{"formula": "conversion of adsorbed CH₃CH₂I to adsorbed C₂H₅ plus adsorbed iodine on Ru(0001) covered beforehand by 1.3 DMPD per nm²", "case": "1.59 nm² cell, dmpd: 2,4-dimethylpentadienyl", "xc": "rev-vdW-DF2", "remark": "not checked against measurements", "reaction energy for separately adsorbed reactants and products [eV]": -1.55}
{"formula": "p(2×2) buckled-dimer model of the bare Si₀.₅Ge₀.₅(100) surface", "case": "recoil ejection of Si from the surface, Si launched straight out along the surface normal, 2×Si-Si + 1×Si-Ge bonds, 0.94 Å under the highest atom, A = 1.22 nm², T = 0 K", "xc": "RPBE on r2SCAN geometries", "remark": "not checked against measurements", "single-point removal energy of neutral Si with no geometry optimization [eV]": 5.63}